| Crystal | Symmetry | Case | Functional | Result |
|---|---|---|---|---|
| ν-dysprosium borate | P-1, no. 2 | - | r2SCAN | Dy 5d PDOS per atom integrated over occupied states 1.2; VBM-referenced center of mass of the occupied Dy 5d partial DOS -3.12 eV; B 2p PDOS per atom integrated over occupied states 1.0; VBM-referenced center of mass of the occupied B 2p partial DOS -4.29 eV; O 2p PDOS per atom integrated over occupied states 4.9; VBM-referenced center of mass of the occupied O 2p partial DOS -2.57 eV |
| NASICON-type NaSn2(PO4)3 | R-3, no. 148 | - | r2SCAN | calculated band gap 4.58 eV |
| Ti6InGa | P-6m2 | - | r2SCAN | Ga quadrupolar coupling constant C_Q (absolute value) 1.99 MHz; highest pure quadrupole resonance frequency of gallium 0.997 MHz |
| Na3Gd(BO3)2 | P2_1/c, no. 14 | - | r2SCAN | closest B–O contact distance 1.36 Å; closest Na–O contact distance 2.21 Å; closest Gd–O contact distance 2.31 Å |
| BiScS2 | P3m1, no. 156 | - | r2SCAN+rVV10 | reflection dip wavelength λ_dip 450 nm; minimum reflectance of the dip 31 % |
| Fr2LiPd3F12 | R-3m | - | HSE06 | calculated band gap 2.09 eV |
| C10H16 | P-421c | - | r2SCAN+rVV10 | C11 20.7 GPa; C12 5.2 GPa; C13 9.4 GPa; C33 16.5 GPa; C44 9.8 GPa; C66 8.0 GPa |
| Pt7InGe2 | I4/mmm, no. 139 | - | r2SCAN | formation enthalpy -0.44 eV/atom |
| Pt4Ga3Al | R3, no. 146 | - | r2SCAN | C15 -0.6 GPa |
| Pd8Al2Sn | Immm, no. 71 | 119Sn Mössbauer resonance | r2SCAN | isomer shift at Sn nuclei (CaSnO3 or SnO2 standard) 1.51 mm/s; quadrupole splitting (QS) at the Sn site 0.32 mm/s; principal component of the electric field gradient at the tin site -3.80 ×10²¹ V/m²; electric field gradient asymmetry η at the tin nucleus 0.10 |
| CaYIr | C2/m, no. 12 | - | r2SCAN | C11 40.4 GPa; C12 39.5 GPa; C13 30.3 GPa; C22 90.1 GPa; C23 48.7 GPa; C33 120 GPa |
| Sr2Ag2Al | C2/m, no. 12 | - | r2SCAN | imaginary dielectric function ε_2 (interband only) at 3 eV 4.3; imaginary dielectric function ε_2 (interband only) at 5 eV 3.2 |
| NbVW6 | Cmmm | - | r2SCAN | plasma frequency 6.34 eV; Fermi velocity v_F (rms) 8.08 ×10⁵ m/s; interconnect figure of merit ρλ 10.7 ×10⁻¹⁶ Ω m²; lowest plasma frequency ω_p 6.05 eV; maximum plasma frequency 6.62 eV; ρ_0λ along the best axis 9.92 ×10⁻¹⁶ Ω m² |
| Sr12Mn6O23 | P-1, no. 2 | - | r2SCAN+U | average Sr Bader charge 1.58 e; average Mn Bader charge 1.89 e; average O Bader charge -1.32 e |
| SrTcPH | P4/nmm, no. 129 | - | r2SCAN | formation enthalpy -0.80 eV/atom |
| V2AuAl | I4/mmm, no. 139 | - | r2SCAN | bulk modulus 142 GPa |